| compound | theory | remark | result |
|---|---|---|---|
| CuAl(001) (C2/m)/rubidium germanium iodide (110) (Pm-3m) | r²SCAN+rVV10 | - | shortest nearest-neighbor distance across the interface 2.36 angstrom; interfacial dipole -0.697 eV |
| lutetium titanate (110) (Fd-3m)/zinc selenide (110) (F-43m) | r²SCAN+rVV10 | - | ideal work of separation 0.438 J m-2; shortest nearest-neighbor distance across the interface 2.00 angstrom; interfacial dipole -1.43 eV |
| 2D heterostructure calcium iodide/lead iodide | r²SCAN+rVV10 with HSE06 band edges | this method failed a lab check: barrier for holes | valence band offset of PbI2 with respect to CaI2 0.291 eV |
| beta-pyrochlore RbOs2O6 | r2SCAN meta-GGA | - | maximum atomic magnetic moment μ_max 0.66 μB; saturation magnetization 0.00 T; absolute value of the spin polarization at EF 0.00 %; lowest energy among non-FM spin configurations, referenced to FM -63 meV per magnetic atom |
| copper(111) (Fm-3m)/zinc germanium phosphide (110) (I-42d) | r²SCAN+rVV10 | - | shortest nearest-neighbor distance across the interface 2.25 angstrom; interfacial dipole 0.101 eV |
| NbRu/amorphous zirconia interface | r2SCAN meta-GGA | a learned potential made the glass | work function of the metal surface exposed by separating the interface 4.04 eV; ideal work of separation with unrelaxed surfaces 3.12 J m-2 |
| ZrRu(110) (Pm-3m)/Zr3GeO8(101) (I-42m), coincidence cell 2 | r²SCAN+rVV10 | this method failed a lab check: work of separation | ideal work of separation 2.87 J m-2 |
| Pb2OClF(010) (Cmme) deposited on lanthanum nitride (100) (Fm-3m) | r²SCAN+rVV10 with HSE06 band edges | - | valence band offset of Pb2OClF with respect to LaN -2.70 eV; conduction band offset of Pb2OClF with respect to LaN -0.00991 eV |
| tantalum carbide (100) (Fm-3m)/cobalt monosilicide (100) (P2_13) | r²SCAN+rVV10 | - | ideal work of separation 2.84 J m-2; shortest nearest-neighbor distance across the interface 1.99 angstrom; contact potential across the interface -1.05 eV |
| Pmn21 Te2SO7(010) on P4/nmm ThOTe(001) | r²SCAN+rVV10 with HSE06 band edges | - | valence band offset of Te2SO7 with respect to ThOTe -4.18 eV; conduction band offset of Te2SO7 with respect to ThOTe 0.100 eV |
| Zn0.5Cd0.5Se0.8125Te0.1875–MgTe0.0625Se0.9375 heterointerface, strained to InP (001) | HSE06+SOC | - | conduction band offset of MgTe0.0625Se0.9375 with respect to Zn0.5Cd0.5Se0.8125Te0.1875 0.820 eV; valence band offset of Zn0.5Cd0.5Se0.8125Te0.1875 with respect to MgTe0.0625Se0.9375 0.823 eV; computed bandgap of Zn0.5Cd0.5Se0.8125Te0.1875 1.54 eV; computed bandgap of MgTe0.0625Se0.9375 3.18 eV |
| bismuth telluride (0001) (R-3m)/ScAl3N4(010) (Cm) [wurtzite (11-20)] | r²SCAN+rVV10 | - | ideal work of separation 0.448 J m-2; shortest nearest-neighbor distance across the interface 2.94 angstrom; interfacial dipole 0.0298 eV |
| AlSb0.25As0.75–Al0.6875In0.3125As heterointerface, strained to In0.4375Al0.5625P (110) | HSE06+SOC | - | conduction band offset of Al0.6875In0.3125As with respect to AlSb0.25As0.75 0.131 eV; valence band offset of AlSb0.25As0.75 with respect to Al0.6875In0.3125As 0.161 eV; computed bandgap of AlSb0.25As0.75 1.25 eV; computed bandgap of Al0.6875In0.3125As 1.55 eV |
| Cmcm YGe(001) on P63/mmc Mg(0001) | r²SCAN+rVV10 | - | ideal work of separation 1.36 J m-2; shortest nearest-neighbor distance across the interface 2.70 angstrom; contact potential across the interface -0.643 eV |
| platinum(111) (Fm-3m)/copper aluminum disulfide (101) (I-42d) stack | r²SCAN+rVV10 with HSE06 band edges | this method failed a lab check: a barrier's change between two metals on one substrate | Schottky barrier height for electrons 1.91 eV; Schottky barrier height for holes 1.23 eV |
| Pnma CaMnO3(001) on Fm-3m HfO2(110), fit 2 | r²SCAN+rVV10 with HSE06 band edges | - | valence band offset of CaMnO3 with respect to HfO2 -1.52 eV; conduction band offset of CaMnO3 with respect to HfO2 -5.04 eV |
| KTa0.25Sb0.75O3/KNbO3 on SrTiO3(001) | a dielectric-dependent hybrid+SOC | - | valence band offset of KTa0.25Sb0.75O3 with respect to KNbO3 -0.551 eV; computed bandgap of KTa0.25Sb0.75O3 3.58 eV; computed bandgap of KNbO3 2.98 eV |
| Immm RbO(001) on I4/mmm K2MgH4(001) | r²SCAN+rVV10 with HSE06 band edges | - | valence band offset of RbO with respect to K2MgH4 2.35 eV; conduction band offset of RbO with respect to K2MgH4 1.24 eV |
| BST50(110) (I4mm) [perovskite (100)]/germanium(100) (Fd-3m) | r²SCAN+rVV10 | - | ideal work of separation 1.07 J m-2; shortest nearest-neighbor distance across the interface 1.98 angstrom; interfacial dipole -0.365 eV |
| ruthenium diboride (110) (Pmmn)/CaZn2As2(10-11) (P-3m1) | r²SCAN+rVV10 | this method failed a lab check: work of separation | ideal work of separation 1.28 J m-2 |
| SiGe(110) (F-43m) deposited on calcium titanate (100) (Pnma), coincidence cell 2 | r²SCAN+rVV10 with HSE06 band edges | - | valence band offset of SiGe with respect to CaTiO3 3.84 eV; conduction band offset of SiGe with respect to CaTiO3 0.925 eV |
| xenon(111) (Fm-3m) deposited on silicon nitride (10-10) (P6_3/m) | r²SCAN+rVV10 with HSE06 band edges | - | valence band offset of Xe with respect to Si3N4 -0.816 eV; conduction band offset of Xe with respect to Si3N4 0.363 eV |
| sodium bromide (110) (Fm-3m)/InGa3N4(010) (Cm) [wurtzite (11-20)] | r²SCAN+rVV10 | - | ideal work of separation 0.623 J m-2; shortest nearest-neighbor distance across the interface 2.29 angstrom; interfacial dipole -1.06 eV |
| lanthanum oxysulfide (01-11) (P-3m1) deposited on indium antimonide (110) (F-43m) | r²SCAN+rVV10 with HSE06 band edges | - | valence band offset of La2O2S with respect to InSb -1.86 eV; conduction band offset of La2O2S with respect to InSb 2.13 eV |